First-principles data

Crystal; Case; Method; Remark; N–H separation at charge state 0 [Å]; Harmonic wavenumber of the N-H stretching vibration for charge state 0 [cm^-1]; Anharmonic ν(N-H), q = 0 [cm^-1]; Harmonic N-D stretch wavenumber at charge state 0 [cm^-1]; Anharmonic N-D stretching frequency, charge state 0 [cm^-1]
O vacancy with added NH near the a-SiO2/a-InGaZnO4 interface; d_int = 1.6 Å (in a-SiO2, from interface #1); r²SCAN; "one site in one model; this method missed its lab check"; 1.019; 3469; 3327; 2535; 2458
NH2-decorated Si dangling bond with three Si back-bonds near the Si2N2O/Si(001) interface; 1.0 Å deep in Si, measured from interface 2; r²SCAN; "one site in one model; the passivant also bonds to other atoms; its depth differs with its charge; this method missed its lab check"; 1.016; 3471; 3319; 2536; 2454
oxygen vacancy with added NH near the interface of Al2O3 on silicon(001); a-Al2O3, 0.2 Å from interface 1 = upper Si(001) surface in contact with Al2O3; r²SCAN; "one site in one model; this method missed its lab check"; 1.022; 3378; 3211; 2468; 2379
Si0.75Ge0.25(110)/SiO2 interface with Si0.75Ge0.25 pseudomorphically strained to Si; Si dangling bond (backed by three Si, a centre of the Pb family) with added NH2 near the interface, Si0.75Ge0.25 side of interface 2, d = 0.8 Å; r²SCAN; "one site in one model; its depth differs with its charge; this method missed its lab check"; 1.008; 3593; 3447; 2625; 2547